Computed values

PdInF₆ in P1̄; r2SCAN; elastic constant (C44): 46.7 GPa; elastic constant (C55): 35.8 GPa; elastic constant (C66): 28.5 GPa; elastic constant (C14): 19.6 GPa; elastic constant (C15): -0.1 GPa; elastic constant (C16): 3.8 GPa
TlFe₂SnCl₈ in P1, 119Sn Mössbauer resonance; r²SCAN+rVV10; isomer shift against CaSnO3 or SnO2 (Sn): 3.87 mm/s; quadrupole splitting (Sn): 1.13 mm/s; field gradient Vzz (Sn): -13.0 ×10²¹ V/m²; field gradient's asymmetry (Sn): 0.56
Zn₃Sn₂O₇ in Cmc2₁; r2SCAN; mean Bader charge (Zn): 1.33 e; mean Bader charge (Sn): 2.58 e; mean Bader charge (O): -1.31 e
SrCu₂GeS₄ in P3₂21; r2SCAN; hole mass (in the ab plane): 0.81 m_e; hole mass (along c): 4.1 m_e